First-principles data

monoclinic GaAlSSe$_{2}$ (Cc), neutral missing Se atom (VSe) (next to 2 Al and 1 Ga), 30-atom cell, from the pure elements by SevenNet-l3i5 (machine-learned potential) → defect formation enthalpy ΔH$_{f}$ 3.09 eV